Computed values

## Ge incorporated in Si(001) under As exposure with Δμ(As) = −0.06 eV
r2SCAN results
surface energy: 0.476 J/m²
clearing potential: -0.960 eV
mean surface stress: 1.91 N/m
distance to a phase boundary: 0.90 eV
segregation energy: -0.00998 eV